Computed values

amorphous HfO₂ surface with an OH density of 6.7 nm⁻², trimethylgallium adsorbed on a full inhibitor layer of (dimethylamino)trimethylsilane (bound by SiMe3(NMe2) + H* → SiC3H9* + C2H7N; 2.5 per nm²), less one molecule per cell,, 1.19 nm² supercell, gas pressure 10 Pa | transition-state theory on ωB97M-V//r²SCAN+rVV10 (remark: not checked against measurements; one patch of a glass that a learned potential made; with estimated vibrations) | log10 of the equilibrium fractional coverage of the molecular (non-dissociated) precursor state at 250 °C, ignoring its reactions: -4.6
amorphous SiO₂ surface with an OH density of 4.1 nm⁻², reaction C6H15Si* + H2 → C6H16Si + H* at a full inhibitor layer of butyl(dimethylamino)dimethylsilane (bound by SiMe2(nBu)(NMe2) + H* → SiC6H15* + C2H7N; 2.1 per nm²), in-plane cell area 1.45 nm² | rev-vdW-DF2//r²SCAN+rVV10 (remark: r2SCAN+rVV10 missed its lab check on layers' densities and losses; one patch of a glass that a learned potential made; the slab has a lower form) | ETS − EIS, with the adsorbed state as initial state (IS): 2.42 eV | apparent barrier (transition state vs. separated reactants): 2.40 eV | reaction energy from the separated reactants to the adsorbed products: 1.16 eV | E(separated products) − E(separated reactants): 1.66 eV | desorption energy E_des of the gas-phase product: 0.50 eV
a-WO₃ with 4.1 OH/nm² (W native oxide model), reaction C4H10O3P* + H* → BuPO3H2 at a full inhibitor layer of butylphosphonic acid (bound by BuPO3H2 + OH* → PC4H10O3* + H2O; 1.4 per nm²), in-plane cell area 1.46 nm² | transition-state theory on HSE06-D3(BJ)//r²SCAN+rVV10 (remark: r2SCAN+rVV10 missed its lab check on layers' densities and losses; one patch of a glass that a learned potential made; the reference surface relaxed to a lower form) | log₁₀ of the net reaction rate per surface site (s⁻¹) at 150 °C, side reactions ignored: -9.3 | log₁₀ of the net reaction rate per surface site (s⁻¹) at 250 °C, side reactions ignored: -3.5 | log₁₀ of the net reaction rate per surface site (s⁻¹) at 350 °C, side reactions ignored: 0.4 | log₁₀ of the net reaction rate per surface site (s⁻¹) at 450 °C, side reactions ignored: 3.2
W (110), bare, MoCl5 adsorbed on a full inhibitor layer of acetone (bound by acetone → C3H5O* + ½ H2; 4.7 per nm²), in-plane cell area 1.48 nm² | transition-state theory on optB88-vdW//r²SCAN+rVV10 (remark: not checked against measurements; each molecule is taken to wait as the bound ion; the adsorbed precursor is ionized, so this holds only at about one per cell; with estimated vibrations) | kB T² d ln k_des/dT for molecular desorption at 400 °C: 1.62 eV | log10 of the rate constant for non-dissociative desorption in s⁻¹ at 250 °C: 1.2 | log10 of the rate constant for non-dissociative desorption in s⁻¹ at 400 °C: 4.7 | log10 of the rate constant for non-dissociative desorption in s⁻¹ at 550 °C: 6.9
bare Cu(100), reaction Ru(tmm)(CO)3 → C7H5O3Ru* + H* (by C-H scission; Ru(tmm)(CO)3 = tricarbonyl(trimethylenemethane)ruthenium), 1.01 nm² cell | r²SCAN+rVV10 | atoms-in-molecules (AIM) charge of the reacting C atom at the transition state: -0.38 e | atoms-in-molecules (AIM) charge of the reacting H atom at the transition state: -0.15 e
amorphous Al₂O₃ surface with an OH density of 7.2 nm⁻², reaction [C2H5S2]* + MoCl5 → Cl* + [C2H5S2]MoCl4 at a full inhibitor layer of 1,2-ethanedithiol (bound by ethanedithiol + OH* → C2H5S2* + H2O; 2.7 per nm²), 1.11 nm² supercell, gas pressure 10 Pa | transition-state theory on r²SCAN+rVV10 (remark: not checked against measurements; an unconfirmed saddle; one patch of a glass that a learned potential made; the slab has a lower form; with estimated vibrations) | Arrhenius Ea of the reaction from the adsorbed state at 400 °C: 0.30 eV | lg(k/s⁻¹) for the reaction starting from the adsorbed state, 400 °C: 11.0 | log10(k_rev/s⁻¹) at 400 °C: 7.8 | log10 of the reactive uptake coefficient at 400 °C: 0.0
amorphous Ta₂O₅ (4.7 OH nm⁻²) after the ligand exchange O-H* + RuCp2 → O-Ru(C₅H₅)* + CpH, H2 adsorbed, in-plane cell area 1.27 nm² | HSE06-D3(BJ)//r²SCAN+rVV10 (remark: not checked against measurements; a bond of the adsorbed molecule is much longer than in the gas; one patch of a glass that a learned potential made; the reference surface relaxed to a lower form; the slab has a lower form) | molecular adsorption energy, E(surface + molecule) − E(surface) − E(molecule): -0.51 eV
Mo(110)-(2×1)-O (0.5 ML, threefold hollow sites), reaction HfCp(NMe2)3 → Hf(C5H5)(NMe2)2* + NMe2* (HfCp(NMe2)3 = (cyclopentadienyl)tris(dimethylamido)hafnium), in-plane cell area 1.12 nm² | optB88-vdW//r²SCAN+rVV10 (remark: not checked against measurements) | reaction energy to the adsorbed products relative to the separated reactants (annealed surface): -2.47 eV
bare cubic-phase TaN(100) with a distortion, reaction RuCpEt(CO)2 → Ru(C5H5)(CO)2* + Et* (RuCpEt(CO)2 = dicarbonyl(cyclopentadienyl)(ethyl)ruthenium), in-plane cell area 1.54 nm² | rev-vdW-DF2//r²SCAN+rVV10 (remark: not checked against measurements; a structure isn't fully relaxed; its electronic state is in doubt; the ideal slab's distortion is peculiar to this cell) | reaction energy to the adsorbed products relative to the separated reactants (annealed surface): -3.55 eV
Ru (0001), bare, reaction Si(NCO)4 → Si(NCO)3* + NCO*, 1.01 nm² supercell, gas pressure 10 Pa | transition-state theory on r²SCAN+rVV10 (remark: this method missed its lab check on sticking probabilities; a lower path may exist; the product can fall back, so it assumes a further step that takes 1 s) | log₁₀ of the net reaction rate per surface site (s⁻¹) at 150 °C, side reactions ignored: -2.4 | log₁₀ of the net reaction rate per surface site (s⁻¹) at 250 °C, side reactions ignored: -1.6 | log₁₀ of the net reaction rate per surface site (s⁻¹) at 350 °C, side reactions ignored: -1.1 | log₁₀ of the net reaction rate per surface site (s⁻¹) at 450 °C, side reactions ignored: -0.7
GaN(0001) with 0.75 ML OH + 0.25 ML H₂O on the surface Ga atoms, reaction MoF6 → MoF5* + F*, in-plane cell area 1.05 nm² | rev-vdW-DF2//r²SCAN+rVV10 (remark: r2SCAN+rVV10 missed its lab check on barriers; other bonds change too; the polar slab has an unscreened field; the saddle may be that of another motion; the slab has a lower form) | apparent barrier (transition state vs. separated reactants): -0.13 eV
Pt (111), bare, reaction Ru(tmm)(CO)3 → C7H5O3Ru* + H* (by C-H scission; Ru(tmm)(CO)3 = tricarbonyl(trimethylenemethane)ruthenium) at a full inhibitor layer of 3-hexyne (bound by hexyne → C6H9* + ½ H2; 3.0 per nm²), 1.67 nm² supercell, gas pressure 10 Pa | transition-state theory on r²SCAN+rVV10 (remark: not checked against measurements; an unconfirmed saddle; with estimated vibrations) | Arrhenius Ea of the reaction from the adsorbed state at 250 °C: 2.71 eV | log10 of the pre-exponential factor for the reaction from the adsorbed state in s⁻¹ at 250 °C: 11.8 | lg(k/s⁻¹) for the reaction starting from the adsorbed state, 250 °C: -14.3 | log10(k_rev/s⁻¹) at 250 °C: 6.0 | log10 of the reactive uptake coefficient at 250 °C: -26.7
CoSi₂(111) (bare, Si-Co-Si termination), reaction aniline → C6H6N* + H* (by C-H scission), in-plane cell area 1.10 nm² | r²SCAN+rVV10 (remark: this method missed its lab check on barriers) | ETS − EIS, with the adsorbed state as initial state (IS): 0.81 eV | apparent barrier (transition state vs. separated reactants): -0.49 eV
Si(100)-(2×1), with one OH and one H on each dimer, and every OH on the same side of the row, reaction O-H* + Ru(dmbd)(CO)3 → O-Ru(CO)3(dmbd·H)* (Ru(dmbd)(CO)3 = tricarbonyl(2,3-dimethylbutadiene)ruthenium), 1.18 nm² cell, gas at 10 Pa | transition-state theory on HSE06-D3(BJ)//r²SCAN+rVV10 (remark: r2SCAN+rVV10 missed its lab check on sticking probabilities; the product can fall back, so it assumes a further step that takes 1 s; the saddle may be that of another motion) | log₁₀ of the net reaction rate per surface site (s⁻¹) at 150 °C, side reactions ignored: -12.0 | log₁₀ of the net reaction rate per surface site (s⁻¹) at 250 °C, side reactions ignored: -12.7 | log₁₀ of the net reaction rate per surface site (s⁻¹) at 350 °C, side reactions ignored: -13.1 | log₁₀ of the net reaction rate per surface site (s⁻¹) at 450 °C, side reactions ignored: -13.4
OH-terminated a-MoO₃ (4.1 OH/nm²) as a model for molybdenum native oxide, reaction O-[C3H9Si]* + Ru(EtCp)2 → O-Ru(EtCp)* + [C3H9Si]EtCp (Ru(EtCp)2 = bis(ethylcyclopentadienyl)ruthenium) at a full inhibitor layer of (dimethylamino)trimethylsilane (bound by SiMe3(NMe2) + H* → SiC3H9* + C2H7N; 2.7 per nm²), less one molecule per cell,, 1.46 nm² supercell, gas pressure 10 Pa | transition-state theory on rev-vdW-DF2//r²SCAN+rVV10 (remark: not checked against measurements; a lower path may exist; a structure isn't fully relaxed; from a constrained structure, not a true saddle; its electronic state is in doubt; one patch of a glass that a learned potential made; with estimated vibrations) | lg(k/s⁻¹) for the reaction starting from the adsorbed state, 250 °C: -41.9
TiN(111), with a full layer of O in the places of the next N, and H on one O in three, carrying the product of O-H* + Ru(dmbd)(CO)3 → O-Ru(CO)3(dmbd·H)*, H2 adsorbed, 0.93 nm² cell, gas at 10 Pa | transition-state theory on rev-vdW-DF2//r²SCAN+rVV10 (remark: not checked against measurements; includes a rearrangement of the surface) | log10 of the equilibrium fractional coverage of the molecular (non-dissociated) precursor state at 250 °C, ignoring its reactions: -9.1
Cl-terminated Si₀.₅Ge₀.₅(100)-(2×1) (one Cl per dimer atom), reaction PH2(tBu) → PH(tBu)* + H* (PH2(tBu) = (tert-butyl)phosphine), in-plane cell area 1.22 nm² | ωB97M-V//r²SCAN+rVV10 (remark: not checked against measurements; one random arrangement of the alloy) | reaction energy from the separated reactants to the adsorbed products: 0.14 eV
4H-SiC(0001) with 1 ML of OH (one atop each surface Si), reaction Mo(PhEt)2 → Mo(PhEt)* + PhEt (Mo(PhEt)2 = bis(ethylbenzene)molybdenum), in-plane cell area 0.98 nm² | optB88-vdW//r²SCAN+rVV10 (remark: not checked against measurements; on the hexagonally stacked one of this polytype's two terraces; the path was followed in a higher electronic state) | reaction energy from the separated reactants to the adsorbed products: 0.14 eV | desorption energy E_des of the gas-phase product: 0.88 eV
wurtzite CoO(0001) with 5.7 bridging OH per nm² (a model of cobalt's native oxide), carrying the product of Mo(CO)6 → Mo(CO)5* + CO, reaction Mo(CO)5* + H2 → Mo(CO)4(H2)* + CO, 1.40 nm² cell | optB88-vdW//r²SCAN+rVV10 (remark: not checked against measurements; this method nearly closes the oxide's gap) | reaction energy from the separated reactants to the adsorbed products: 0.21 eV | E(separated products) − E(separated reactants): 1.15 eV | desorption energy E_des of the gas-phase product: 0.94 eV
disordered RuO₂ adlayer on Ru(0001) with surface OH coverage of 3.8 per nm² (model of native RuOx on Ru), H2 adsorbed on a full inhibitor layer of acetylacetone (enol) (bound by Hacac + OH* → C5H7O2* + H2O; 2.5 per nm²), in-plane cell area 1.57 nm² | transition-state theory on optB88-vdW//r²SCAN+rVV10 (remark: r2SCAN+rVV10 missed its lab check on layers' densities and losses; its electronic state is in doubt; may be too slow, as its settled product isn't used; one patch of a glass that a learned potential made) | kB T² d ln k_des/dT for molecular desorption at 250 °C: 0.05 eV | log10 of the rate constant for non-dissociative desorption in s⁻¹ at 150 °C: 12.3 | log10 of the rate constant for non-dissociative desorption in s⁻¹ at 250 °C: 12.4 | log10 of the rate constant for non-dissociative desorption in s⁻¹ at 350 °C: 12.5 | log10 of the rate constant for non-dissociative desorption in s⁻¹ at 450 °C: 12.5
Cu2O(100) with 5.6 bridging OH per nm² (a model of copper's native oxide), carrying the product of O-H* + MoOF4 → O-MoOF3* + HF, reaction MoOF3* + H2 → MoHF3(OH)*, 1.43 nm² cell | r²SCAN+rVV10 (remark: not checked against measurements; the precursor's own reaction is doubtful) | ETS − EIS, with the adsorbed state as initial state (IS): 1.53 eV | apparent barrier (transition state vs. separated reactants): 1.44 eV | reaction energy from the separated reactants to the adsorbed products: 1.00 eV
disordered RuO₂ layer on an Ru(0001) substrate, with 3.8 OH per nm² as a model of ruthenium's native oxide, versus an amorphous SiO₂ surface with 4.1 OH per nm², initial uptake of MoO2Br2 with no inhibitor, at 10 Pa precursor | transition-state theory on optB88-vdW//r²SCAN+rVV10 (no better than guessing on published processes) (remark: r2SCAN+rVV10 missed its lab check on sticking probabilities; first steps on ideal surfaces, not a film's selectivity; one patch of a glass that a learned potential made; the limits are for a further step that takes 1 s or no time; the slab has a lower form; this approach missed its lab check on selectivity) | lower bound of log10 of the oxidized-Ru-to-SiO₂ uptake-rate ratio at 250 °C: 2.3 | lower bound of log10 of the oxidized-Ru-to-SiO₂ uptake-rate ratio at 400 °C: 2.9 | lower bound of log10 of the oxidized-Ru-to-SiO₂ uptake-rate ratio at 550 °C: 3.1 | log10 of the oxidized-Ru/SiO₂ uptake rate ratio, upper limit, at 250 °C: 5.1 | log10 of the oxidized-Ru/SiO₂ uptake rate ratio, upper limit, at 400 °C: 5.1 | log10 of the oxidized-Ru/SiO₂ uptake rate ratio, upper limit, at 550 °C: 5.0
bare Co(0001), reaction CoCp2 → Co(C5H5)* + C5H5* (CoCp2 = bis(cyclopentadienyl)cobalt) at a full inhibitor layer of acetic acid (bound by AcOH → C2H3O2* + ½ H2; 6.8 per nm²), 1.47 nm² cell | optB88-vdW//r²SCAN+rVV10 (remark: not checked against measurements; a structure isn't fully relaxed; a surface atom is drawn up, over an unknown barrier; from a constrained structure, not a true saddle) | apparent barrier (transition state vs. separated reactants): 3.66 eV | ΔETS, inhibited minus uninhibited surface, each at its best site: 4.50 eV
hydroxylated wz-ZnO(0001) slab with a bridging OH surface density of 5.6 nm⁻², reaction O-H* + Hf(NEtMe)4 → O-Hf(NEtMe)3* + HNEtMe (Hf(NEtMe)4 = tetrakis(ethylmethylamido)hafnium), 1.08 nm² supercell, gas pressure 10 Pa | transition-state theory on r²SCAN+rVV10 (remark: this method missed its lab check on sticking probabilities; crowded by its periodic images; other bonds change too; the polar slab has an unscreened field; with estimated vibrations) | log10(k_rev/s⁻¹) at 250 °C: 6.1 | log10 of the reactive uptake coefficient at 250 °C: 0.0